Calculations on tetragonal Sr₂Cu₆P₅ [I4/mmm, No. 139] (r2SCAN-relaxed structure) with r²SCAN with spin–orbit coupling + Boltzmann transport with a constant relaxation time (remark: the same calculation in r2SCAN missed its lab check on Hall coefficients for a constant mean free path) yield a weak-field ordinary Hall coefficient at 295 K with the magnetic field along the a axis of 9.53 ×10⁻¹⁰ m³/C, an ordinary Hall coefficient R0 in the low-field limit (T = 295 K, H ∥ c, negative for electrons) of 1.96 ×10⁻¹⁰ m³/C and an orientation-averaged normal Hall coefficient at 295 K (low field, negative for n-type conduction) of 7.00 ×10⁻¹⁰ m³/C.